DFT-PBEsol predicts that BaTa2Se2S4 (Cm) (remark: doubtful: the cell and its end members may not have kept one structure) has an excess enthalpy over a mechanical mixture of C2/m BaTa2S6 and C2/m BaTa2Se6 of -10.68 meV per atom.